DFT results

Calculations on orthorhombic K2SbF5 (space group Cmcm) with r²SCAN with spin–orbit coupling yield a valence spin splitting of 0.00 meV, a valence spin splitting coefficient α of 0.00 eV Å, a conduction spin splitting of 0.00 meV and a conduction spin splitting coefficient α of 0.00 eV Å.
With r²SCAN with spin–orbit coupling, we obtain for rhombohedral WTa2Ba4O12 (space group R3m) a valence spin splitting of 0.00 meV, a conduction spin splitting of 0.00 meV and a conduction spin splitting coefficient α of 0.13 eV Å.
Calculations on SrPd(PO4)2 (space group P-3) with r²SCAN with spin–orbit coupling yield a valence spin splitting of 0.00 meV, a valence spin splitting coefficient α of 0.00 eV Å, a conduction spin splitting of 0.00 meV and a conduction spin splitting coefficient α of 0.00 eV Å.
Calculations on NASICON-type NaZr2As3O12 with r²SCAN with spin–orbit coupling yield a valence spin splitting of 0.00 meV, a valence spin splitting coefficient α of 0.00 eV Å, a conduction spin splitting of 0.00 meV and a conduction spin splitting coefficient α of 0.00 eV Å.
Calculations on monoclinic TaBiSr2O6 (space group C2/m) with r²SCAN with spin–orbit coupling yield a valence spin splitting of 0.00 meV, a valence spin splitting coefficient α of 0.00 eV Å, a conduction spin splitting of 0.00 meV and a conduction spin splitting coefficient α of 0.00 eV Å.
Calculations on orthorhombic PbRb2Br4 (space group Pbam) with r²SCAN with spin–orbit coupling yield a valence spin splitting of 0.00 meV, a valence spin splitting coefficient α of 0.00 eV Å, a conduction spin splitting of 0.00 meV and a conduction spin splitting coefficient α of 0.00 eV Å.
Calculations on orthorhombic Al3Te3I (space group Pnma) with r²SCAN with spin–orbit coupling yield a valence spin splitting of 0.00 meV, a valence spin splitting coefficient α of 0.00 eV Å, a conduction spin splitting of 0.00 meV and a conduction spin splitting coefficient α of 0.00 eV Å.
With r²SCAN with spin–orbit coupling, we obtain for Li3BaP2 (space group C2/m) a valence spin splitting of 0.00 meV, a valence spin splitting coefficient α of 0.00 eV Å, a conduction spin splitting of 0.00 meV and a conduction spin splitting coefficient α of 0.00 eV Å.
With r²SCAN with spin–orbit coupling, we obtain for rhombohedral Zn3CaBa2F12 (space group R-3m) a valence spin splitting of 0.00 meV, a valence spin splitting coefficient α of 0.00 eV Å, a conduction spin splitting of 0.00 meV and a conduction spin splitting coefficient α of 0.00 eV Å.
Calculations on monoclinic Ge2TeS (space group P2_1/m) with r²SCAN with spin–orbit coupling yield a valence spin splitting of 0.00 meV, a valence spin splitting coefficient α of 0.00 eV Å, a conduction spin splitting of 0.00 meV and a conduction spin splitting coefficient α of 0.00 eV Å.
Calculations on VF5 (space group Pnma) with r²SCAN with spin–orbit coupling yield a valence spin splitting of 0.00 meV, a valence spin splitting coefficient α of 0.00 eV Å, a conduction spin splitting of 0.00 meV and a conduction spin splitting coefficient α of 0.00 eV Å.
With r²SCAN with spin–orbit coupling, we obtain for C30H22N8O2 (space group P-1) a valence spin splitting of 0.00 meV, a valence spin splitting coefficient α of 0.00 eV Å, a conduction spin splitting of 0.00 meV and a conduction spin splitting coefficient α of 0.00 eV Å.
With r²SCAN with spin–orbit coupling, we obtain for monoclinic C7H8N2O (space group P2_1) a valence spin splitting of 0.00 meV and a conduction spin splitting of 0.00 meV.
With r²SCAN with spin–orbit coupling, we obtain for C13H11N3O (space group P-1) a valence spin splitting of 0.00 meV, a valence spin splitting coefficient α of 0.00 eV Å, a conduction spin splitting of 0.00 meV and a conduction spin splitting coefficient α of 0.00 eV Å.
Calculations on rhombohedral V2Zn2BaO8 (space group R-3) with r²SCAN with spin–orbit coupling yield a valence spin splitting of 0.00 meV, a valence spin splitting coefficient α of 0.00 eV Å, a conduction spin splitting of 0.00 meV and a conduction spin splitting coefficient α of 0.00 eV Å.
With r²SCAN with spin–orbit coupling, we obtain for orthorhombic MgCuRb2Cl5 (space group Cmc2_1) a valence spin splitting of 59 meV, a valence spin splitting coefficient α of 0.42 eV Å and a conduction spin splitting of 0.00 meV.
Calculations on monoclinic BeRbP (space group C2/m) with r²SCAN with spin–orbit coupling yield a valence spin splitting of 0.00 meV, a valence spin splitting coefficient α of 0.00 eV Å, a conduction spin splitting of 0.00 meV and a conduction spin splitting coefficient α of 0.00 eV Å.
With r²SCAN with spin–orbit coupling, we obtain for tetragonal ZnCs2F4 (space group I4/mmm) a valence spin splitting of 0.00 meV, a valence spin splitting coefficient α of 0.00 eV Å, a conduction spin splitting of 0.00 meV and a conduction spin splitting coefficient α of 0.00 eV Å.
Calculations on cubic ZnCaRb2F6 (space group Fm-3m) with r²SCAN with spin–orbit coupling yield a valence spin splitting of 0.00 meV, a valence spin splitting coefficient α of 0.00 eV Å, a conduction spin splitting of 0.00 meV and a conduction spin splitting coefficient α of 0.00 eV Å.
With r²SCAN with spin–orbit coupling, we obtain for Rb3Na3CdBr8 (space group R-3m) a valence spin splitting of 0.00 meV, a valence spin splitting coefficient α of 0.00 eV Å, a conduction spin splitting of 0.00 meV and a conduction spin splitting coefficient α of 0.00 eV Å.
Calculations on tetragonal Na2ClF (space group P4/nmm) with r²SCAN with spin–orbit coupling yield a valence spin splitting of 0.00 meV, a valence spin splitting coefficient α of 0.00 eV Å, a conduction spin splitting of 0.00 meV and a conduction spin splitting coefficient α of 0.00 eV Å.
With r²SCAN with spin–orbit coupling, we obtain for triclinic Ag2BaGeSeS3 (space group P1) a valence spin splitting of 0.00 meV, a valence spin splitting coefficient α of 0.05 eV Å, a conduction spin splitting of 0.00 meV and a conduction spin splitting coefficient α of 0.07 eV Å.
Calculations on tetragonal CdS (space group I4/m) with r²SCAN with spin–orbit coupling yield a valence spin splitting of 0.00 meV, a valence spin splitting coefficient α of 0.00 eV Å, a conduction spin splitting of 0.00 meV and a conduction spin splitting coefficient α of 0.00 eV Å.
Calculations on monoclinic NbAuS3 (space group P2_1/m) with r²SCAN with spin–orbit coupling yield a valence spin splitting of 0.00 meV, a valence spin splitting coefficient α of 0.00 eV Å, a conduction spin splitting of 0.00 meV and a conduction spin splitting coefficient α of 0.00 eV Å.